DFT results

InP (indium phosphide) [F-43m], ordered C-for-In substitution (1 per 8 In sites), neutral In7CP8 cell of symmetry R3m, in tension along [111], other stresses relaxed | r2SCAN (remark: the cell distorts with no load, and only one orientation of that was followed) | true stress in tension at 15% strain 9.88 GPa | true stress in tension at 16.7% strain 10.0 GPa | true stress in tension at 17.5% strain 9.98 GPa | true stress in tension at 18.1% strain 9.95 GPa
Mo [Im-3m], ordered alloy with Nb on 1 of 16 Mo sites, neutral Mo15Nb cell of symmetry Pm-3m, in tension along [100], other stresses relaxed | r2SCAN | true stress in tension at 1% strain 3.92 GPa | true stress in tension at 2.5% strain 9.33 GPa | true stress in tension at 5% strain 17.5 GPa | true stress in tension at 7.5% strain 24.3 GPa | true stress in tension at 10% strain 29.0 GPa | true stress in tension at 12.5% strain 31.0 GPa
Ru [Fm-3m], in tension along [221], other stresses relaxed | r2SCAN (remark: past the first instability in r2SCAN) | true stress in tension at 5% strain 23.3 GPa | true stress in tension at 7.5% strain 31.7 GPa | true stress in tension at 10% strain 38.2 GPa | true stress in tension at 12.5% strain 42.3 GPa | true stress in tension at 15% strain 43.4 GPa | true stress in tension at 16.2% strain 42.8 GPa
NaCl (sodium chloride) [Fm-3m], in tension along [100], other stresses relaxed | RPBE (remark: past the first instability in r2SCAN) | true stress in tension at 10.6% strain 1.55 GPa | true stress in tension at 11.2% strain 1.58 GPa | true stress in tension at 11.9% strain 1.59 GPa | true stress in tension at 12.5% strain 1.60 GPa | true stress in tension at 13.1% strain 1.61 GPa | true stress in tension at 13.8% strain 1.62 GPa
intermetallic CoFe [Pm-3m], in tension along [111], other stresses relaxed | PBEsol | true stress in tension at 15% strain 27.4 GPa | true stress in tension at 17.5% strain 28.9 GPa
Ni2Al3 [P-3m1], D513 structure, in tension along [2-1-10], other stresses relaxed | RPBE | true stress in tension at 15% strain 20.3 GPa
W [Im-3m], ordered Rh-for-W substitution (1 per 16 W sites), neutral W15Rh cell of symmetry Pm-3m, in tension along [100], other stresses relaxed | RPBE | true stress in tension at 1% strain 3.29 GPa | true stress in tension at 2.5% strain 7.72 GPa | true stress in tension at 5% strain 13.8 GPa | true stress in tension at 7.5% strain 18.3 GPa | true stress in tension at 10% strain 20.8 GPa | true stress in tension at 12.5% strain 21.5 GPa
N2 O1 Si2 [Cmc21], sinoite structure, axes c < b < a, in tension along [001], other stresses relaxed | RPBE | true stress in tension at 1% strain 3.02 GPa | true stress in tension at 2.5% strain 7.55 GPa | true stress in tension at 5% strain 14.9 GPa | true stress in tension at 7.5% strain 22.0 GPa | true stress in tension at 10% strain 28.5 GPa | true stress in tension at 12.5% strain 34.1 GPa
Cu [Fm-3m], ordered Al-for-Cu substitution (1 per 16 Cu sites), neutral Cu15Al cell of symmetry Im-3m, in tension along [110], other stresses relaxed | RPBE | true stress in tension at 8.8% strain 4.07 GPa | true stress in tension at 10% strain 3.58 GPa
KTaO3 [Pm-3m], cubic perovskite structure, in tension along [100], other stresses relaxed | RPBE (remark: past the first instability in r2SCAN) | true stress in tension at 1% strain 3.43 GPa | true stress in tension at 2.5% strain 7.91 GPa | true stress in tension at 5% strain 13.9 GPa | true stress in tension at 7.5% strain 18.4 GPa | true stress in tension at 10% strain 21.6 GPa | true stress in tension at 12.5% strain 23.9 GPa
Ti2N (titanium nitride) [P42/mnm], anti-rutile-type structure, in tension along [100], other stresses relaxed | r2SCAN | true stress in tension at 30% strain 30.1 GPa | true stress in tension at 32.5% strain 30.0 GPa | true stress in tension at 35% strain 29.7 GPa | true stress in tension at 37.5% strain 29.4 GPa
BeO (beryllium oxide) [P63mc], wurtzite structure, in tension along [2-1-10], other stresses relaxed | PBEsol | true stress in tension at 15% strain 37.3 GPa | true stress in tension at 17.5% strain 40.1 GPa | true stress in tension at 20% strain 42.1 GPa
C1 Si1 [F-43m], in tension along [221], other stresses relaxed | r2SCAN | true stress in tension at 15% strain 49.1 GPa | true stress in tension at 17.5% strain 49.4 GPa | true stress in tension at 18.1% strain 49.2 GPa | true stress in tension at 18.8% strain 48.2 GPa | true stress in tension at 20% strain 45.8 GPa
ZrO2 [Pca21], polar orthorhombic structure, axes b < c < a, in tension along [100], other stresses relaxed | RPBE (remark: past the peak, where the crystal may have given way) | true stress in tension at 2.5% strain 1.82 GPa
NbAl3 [I4/mmm], D022 structure, in uniaxial strain normal to (100), lateral lattice held | RPBE (remark: past the first instability in r2SCAN) | true stress in tension at 18% strain 25.9 GPa | true stress in tension at 21% strain 26.8 GPa | true stress in tension at 24% strain 27.0 GPa | true stress in tension at 27% strain 26.6 GPa | true stress in tension at 30% strain 25.9 GPa
Ge3 N4 [P63/m], β-Si3N4-type structure, in tension along [10-10], other stresses relaxed | PBEsol | true stress in tension at 15% strain 32.3 GPa | true stress in tension at 17.5% strain 35.9 GPa | true stress in tension at 18.8% strain 35.1 GPa